Calculated properties

- hydroxylated α-cristobalite SiO2(101) (single silanols, 4.9 OH/nm²), band of the antisymmetric C-H stretch of CH3 bonded to N (the higher in wavenumber of 2 such; 2 modes per cell) at the reacting site after the step O-Mo(NMe2)3* → O-MoH(NMe2)2* + MeN=CH2 (earlier: Mo(NMe2)4 binds at O-H and loses NMe2 as HNMe2), 1.6 nm² cell: rev-vdW-DF2 (remark: such values missed their lab check in r2SCAN+rVV10; the product may have lower forms) harmonic wavenumber (intensity-weighted mean) 3044 cm-1